Simulation summary

formula & space group & case & functional & remark & E_form [eV atom⁻¹] \\
\hline
In₄Sb₃Bi & Cm, monoclinic & - & PET-OMat-S (machine-learned potential) & - & -0.08 \\
CaMn₃Al₉ & C2/m, monoclinic & - & GGA-PBE & - & -0.26 \\
Li₂CrGeO₅ & Pmn2₁, orthorhombic & - & PBE+U & - & -2.18 \\
Fe₁₀Si₆C & P3̄1m, trigonal & - & GGA-PBE & - & -0.36 \\
B2 FeCo & Pm3̄m, cubic & - & DFT-LDA & - & 0.02 \\
HfNbGe₂O₈ & I4̄m2, tetragonal & - & optB88-vdW & doubtful: it includes the strain energy of another functional's geometry & -2.51 \\
SnGeSe₂ & R3̄m, rhombohedral & - & GGA-PBEsol & - & -0.34 \\
PbSi₂C₂Sn & P3m1, trigonal & - & rSCAN & doubtful: it includes the strain energy of another functional's geometry & 0.47 \\
GdNi₂GaSi₂ & Cmcm, orthorhombic & - & PBE+U & - & -0.57 \\
Li₂BeCrO₄ & C222₁, orthorhombic & - & PBE+U & - & -2.40 \\
Cd₂HgS₂Se & P3m1, trigonal & - & GGA-PBEsol & - & -0.46 \\
Pb₂GaNbO₆ & Amm2, orthorhombic & - & MACE-MPA-0 (machine-learned potential) & - & -1.97 \\
GeBi2SeTe3 & Imm2 & - & GGA-PBEsol & - & -0.08 \\
ZrTaSiGe & Pmn2₁, orthorhombic & - & PET-OMat-S (machine-learned potential) & - & -0.36 \\
Cu₂ZnSiO₄ & P3̄m1, trigonal & - & GGA-PBEsol & - & -1.07 \\
GeCO₄ & Cc, monoclinic & - & GGA-PBE & - & -1.18 \\
SnCdO₂ & Cm, monoclinic & Cm ordered phase, 33% dissimilar pairs & revPBE+D3(BJ) & doubtful: it includes the strain energy of another functional's geometry & -1.04 \\
AuAgSn₂ & P3̄m1, trigonal & - & DFT-LDA & - & -0.13 \\
Mg₃ZnO₄ & Cmmm, orthorhombic & - & r2SCAN+rVV10 & - & -2.67 \\
InBN₂ & P6̄m2, hexagonal & - & DFT-LDA & - & 0.87 \\
Co₃Ni₃Cd₂N₂ & P4̄m2, tetragonal & - & r²SCAN & doubtful: it includes the strain energy of another functional's geometry & -0.01 \\
Nb₃MoS₅Se₃ & Pm, monoclinic & - & PBE+D3(BJ) & - & -1.01 \\
AgTi₃Se₆ & P3̄m1, trigonal & - & r2SCAN+rVV10 & doubtful: it includes the strain energy of another functional's geometry & -1.11 \\
NbSiAs & P4/nmm & - & GGA-PBE & - & -0.60 \\
LiAgPbN₂ & P4̄m2, tetragonal & - & GGA-PBE & - & 0.65 \\
HfTi₃Si₃Ge & Pm, monoclinic & - & PET-OMAD-S (machine-learned potential) & - & -0.80 \\
SrAl2NbO6 & R32 & - & MACE-MPA-0 (machine-learned potential) & - & -2.79 \\
In₅SbAs₄ & R3m, rhombohedral & - & GGA-PBEsol & - & -0.16 \\
LiCuCo₂O₄ & C2/m, monoclinic & - & RPBE & - & -0.96 \\
FePd₂Pt & Pmmm, orthorhombic & - & GGA-PBE & doubtful: it includes the strain energy of another functional's geometry & -0.07 \\
Mg₆O₄SeS & P3̄m1, trigonal & - & GGA-PBEsol & - & -2.06 \\
Pt₆Ge₂Si & P6̄, hexagonal & - & GGA-PBEsol & - & -0.47 \\